First-principles data

Within RPBE, the exchange of a solute Sb atom with a neighboring Ta vacancy in cubic Ta (Im-3m, no. 229) (jump vector (0.5, 0.5, 0.5) in fractional coordinates, jump length 2.86 Å) (remark: not checked against measurements) is found to have a migration energy Em of 0.54 eV. the gas-phase insertion pathway from SiH(CH3)3 + SiH2 to CH3Si(CH3)2SiH3 was studied in ωB97M-V//ωB97X-D3(BJ), where its enthalpy of reaction at 298 K equals -215.0 kJ/mol, its Gibbs free energy change for the reaction at 100 °C and 1 bar equals -159.4 kJ/mol, its Gibbs free energy change for the reaction at 200 °C and 1 bar equals -144.2 kJ/mol, its Gibbs free energy change for the reaction at 300 °C and 1 bar equals -129.2 kJ/mol and its Gibbs free energy change for the reaction at 400 °C and 1 bar equals -114.3 kJ/mol. Within ωB97M-V/C-PCM//B3LYP-D4, Si-Ge bond oxidation in SiGe (modeled as a SiH(GeH3)(SiH3)-GeH3 cluster) by peracetic acid (PAA) in aqueous solution (one-step oxidation pathway at c_etchant = 1 M, model with 3 additional explicit H₂O) (remark: this method missed its lab check; ωB97M-V's barriers for Ge and SiGe are far above those from measured etch rates) is found to have a Gibbs free energy of activation ΔG‡ at 25 °C for the greatest climb from the reactants or any previously reached minimum of 134.9 kJ/mol and a base-10 logarithm of the per-bond Eyring rate in s⁻¹ at 25 °C and an etchant concentration of 1 mol L⁻¹ of -10.8. the aqueous cleavage of the Ge-H bond of GeH(GeH3)2-H (a cluster model of germanium) by HF with acetic acid (3 extra explicit H2O, [preassociated etchant] = 1 M, direct route, no adduct) was studied in r2SCAN-D4/SMD//B3LYP-D4 (remark: this method missed its lab check), where its Gibbs free energy of association of the separated reactants into the reactant complex at 25 °C equals 23.2 kJ/mol, its free energy barrier measured from the isolated reactants at 25 °C for forming Ge–F and breaking Ge–H with 5 H transfers equals 118.6 kJ/mol and its G_rel of the product complex (25 °C, reference: infinitely separated reactants) equals 19.5 kJ/mol. the gas-phase reaction Ni(dmap)2 → NiH(dmap) + CH3N(CH3)CH2C(CH3)O (dmap: 1-dimethylamino-2-propoxide) was studied in RPBE//ωB97M-V (remark: the same calculation in ωB97M-V missed its lab check on main-group barriers; the saddle lies below the separated products; a ground state's spin is unsure; the products need a change of spin), where its transition-state enthalpy relative to reactants at 298 K, one step equals 136.5 kJ/mol. CH3CH2CH2CH3* on Ru(10-11) was studied in rev-vdW-DF2 (remark: this method missed its lab check on binding energies), where its adsorption free energy in the harmonic approximation at 200 °C and 10 Pa equals 0.53 eV, its adsorption free energy in the harmonic approximation at 300 °C and 10 Pa equals 0.76 eV and its adsorption free energy in the harmonic approximation at 400 °C and 10 Pa equals 0.99 eV. Within rev-vdW-DF2//r2SCAN+rVV10, AsH3 adsorbed on 4H-SiC(0001), with one H on each top Si atom (coverage 1.02 per nm², intact) (remark: not checked against measurements) is found to have an adsorption energy, negative when adsorption is favourable of -0.14 eV. CH2CHCH2O on Rh(111) with 5.7 preadsorbed CO per nm² (slab area 1.57 × 10⁻¹⁴ cm² per cell) was studied in rev-vdW-DF2 (remark: this method missed its lab check on clean surfaces), where its formation energy (gas-phase references: CH4, H2O, H2) equals 2.39 eV. the gas-phase ion-pair dissociation e⁻ + SnF(OH) → Sn(OH)⁺ + F⁻ + e⁻ was studied in r2SCAN-D4//ωB97X-D3(BJ) (remark: not checked against measurements), where its thermodynamic energy threshold E_thr at 0 K equals 8.84 eV. Within optB88-vdW//rev-vdW-DF2, adsorbed CH3C(C)CH2 on Al/Co-terminated CoAl(110) (remark: the same calculation in rev-vdW-DF2 missed its lab check) is found to have a formation energy ΔEf with respect to gaseous CH4 and H2 of 3.48 eV. Within r2SCAN+rVV10, rutile-type TiO2 with 2 substitutional Al on the Ti sublattice and 1 vacancy on the O sublattice per 16-formula-unit cell (lowest arrangement found, (101) film strained 50% of the way to the lattice of IrO2, space group Cm, the ideal rutile cell's axes) (remark: this method missed its lab check; the rutile cell can't hold a distortion that may lower it; functionals give different space groups; for one orientation of the dopants; the cell is polar, so this may be a frozen ferroelectric's response; r2SCAN+rVV10 missed a lab check of how strain shifts anatase's soft mode; undoped rutile TiO2 comes out much too soft) is found to have a frequency of the soft mode polarized along a of 82 1/cm, a b-axis soft-mode frequency of 82 1/cm, a frequency of the soft mode polarized along c of 39 1/cm, a relative weight of the soft mode in the phonon part of the permittivity (E ∥ a) of 0.45, a proportion of the ionic dielectric response along b arising from the soft phonon of 0.42 and a Δε_soft/ε_ion along c of 0.79. Within detailed balance with unit sticking on rev-vdW-DF2, IrI3 adsorbed at the (011) face of IrSi with Si termination (axis convention b < a < c) (remark: this method missed its lab check on binding energies) is found to have a log10(kd/s⁻¹) for desorption at 200 °C of -37.1, a log10(kd/s⁻¹) for desorption at 300 °C of -27.4 and a log10(kd/s⁻¹) for desorption at 400 °C of -20.6. tetragonal (P42/nmc) HfO2 with Mg on 3.12% of the cation sites and compensating vacancies on 1.56% of the O sites (clamped to the polar phase's (001) plane at -3% biaxial strain, in its own lowest orientation, one quasi-random Hf31MgO63 cell) was studied in r2SCAN+rVV10 (remark: the tetragonal cell is distorted, and is tetragonal only on average), where its cell volume normalised by the number of cation sites equals 32.23 Å3 and its mean of the two in-plane normal stresses (positive in tension) equals -10.2 GPa. Within r2SCAN with HSE06 band edges, a phosphorus dopant on a cerium site (P_Ce) in cubic CeO2 (at the chemical-potential limit giving the lowest formation energy, Δμ(P) = -1.75 eV, Δμ(Ce) = -4.6 eV (elemental references)) (remark: not checked against measurements) is found to have a defect formation energy at the valence band maximum (q = +1) of 0.40 eV and a defect formation energy at mid-gap of 2.21 eV. Mo(NMe2)4 adsorbed on bare W(110) (coverage 0.88 per nm², reacted: split into MoC8H22N4 (on W) and 2 × H (on W), 3 C-H bonds opened and 1 Mo-H bond formed) was studied in vdW-DF2 (remark: the same calculation in r2SCAN+rVV10 missed its lab check; other products may be lower), where its reaction energy for chemisorption from the gas, with reaction at the surface (negative = exothermic) equals -3.22 eV. the aqueous equilibrium [Cu(H2O)4]⁺ + NH3 ⇌ [Cu(NH3)(H2O)2]⁺ + 2 H2O was studied in ωB97M-V/SMD//B3LYP-D4 with 12 explicit outer waters (remark: this method missed its lab check; the method's mean absolute error on like measurements is 1.8 log units), where its decadic logarithm of the complexation constant at 25 °C equals 5.5 and its ΔG° of reaction at 25 °C equals -31.6 kJ/mol.